First-principles data

1. Br-terminated Si(001)-(2×1), neutral N atom on Si's site, A = 2.36 nm² per surface cell: r2SCAN+rVV10 (remark: this method missed its lab check) E_seg (layer 9 → layer 1), with that site's Br released as ½ Br2(g), negative if favorable -0.21 eV